Calculated properties

Mg17TlAl11 (Cm) | r²SCAN | ΔE_f: -0.01 eV atom⁻¹
C2CaHgO6 (R-3) | r²SCAN | ΔE_f: -1.73 eV atom⁻¹